Simulation summary

As measured, unstrained AgAlO2 (β, cristobalite type) has a band gap of 2.83 eV. mBJ predicts that 2H-silver aluminum oxide (under +2.25% shear between [11-20] and [0001]) has a calculated bandgap energy of 2.3 eV.

HSEsol gives Fe<sub>3</sub>CoSn<sub>8</sub> (space group P422) (remark: doubtful: the cell isn't fully relaxed) a calculated bandgap energy of 0.0 eV.

PBE0 gives In<sub>2</sub>GaAsP<sub>2</sub> (space group I-4m2) (remark: doubtful: the cell isn't fully relaxed) a calculated bandgap energy of 1.8 eV.

WC gives HfTiB<sub>4</sub> (space group Pmmm) a calculated bandgap energy of 0.0 eV.

DFT (LDA) gives Hf2Nb2C3N (space group Pmmm) a calculated bandgap energy of 0.0 eV.

DFT (r2SCAN) predicts that Hf<sub>4</sub>RhZn (space group P4/mmm) (under biaxial strain of +3% in the (001) plane) has a calculated bandgap energy of 0.0 eV.

DFT (r2SCAN) predicts that La4Rh4PbSi3 (space group I4mm) has a calculated bandgap energy of 0.0 eV.

hybrid DFT (HSE06) gives BaSrZnF<sub>6</sub> (space group Imm2) a calculated bandgap energy of 7.0 eV.

hybrid DFT (HSE06) predicts that ZrIr<sub>2</sub>Ga (space group I4/mmm) (at the lattice parameters of TiIr<sub>2</sub>Ga) has a calculated bandgap energy of 0.0 eV.

B1WC predicts that CdIn4P4S (space group R3m) has a calculated bandgap energy of 1.3 eV.

hybrid DFT (HSE06) gives Ir2CuZn (space group P4mm) (+1.5% uniaxial strain along [100], other dimensions held) a calculated bandgap energy of 0.0 eV.

hybrid DFT (HSE06) predicts that Ac2SeSBr2 (space group P-4m2) has a calculated bandgap energy of 3.8 eV.

BLYP predicts that In<sub>3</sub>GaAsBi<sub>3</sub> (space group R3m) has a calculated bandgap energy of 0.0 eV.

AM05 gives Ag<sub>2</sub>VPO<sub>6</sub> (space group C2/m) (under biaxial strain of +1% in the (010) plane) a calculated bandgap energy of 1.8 eV.

DFT-PBEsol predicts that LiHgBiF<sub>6</sub> (space group P3) (uniaxial strain ε = +1% along [0001]) has a calculated bandgap energy of 3.1 eV.

GW (G₀W₀@r2SCAN) gives CdAlAsO (space group Pca2<sub>1</sub>) a calculated bandgap energy of 1.2 eV.